Computed values

1. 4H-SiC (P63mc), vacancy–magnesium complex (Va_C–Mg_Si), 4H polytype, charge -1, spin 1/2, on the hexagonal site of C and the quasi-cubic site of Si, about Cs symmetry, nucleus: Si with 3 C at 1.87 to 1.91 Å, 3.2 Å from the atom with the most spin, mean of 2 alike: HSE06 Voronoi atomic spin population ρ 0.095 electrons, s-projected spin magnetization within the atom's PAW sphere 0.007 electrons, l = 1 component of the spin population in the atom's PAW sphere 0.025 electrons, integrated d spin density inside the atomic PAW sphere 0.006 electrons